Simulation summary

| formula | space group | case | functional | E_vac − EF [eV] |
|---|---|---|---|---|
| Co2AgCu | R-3m | (11-20) surface, 5.2 Å film | HSE06 hybrid DFT | 4.04 |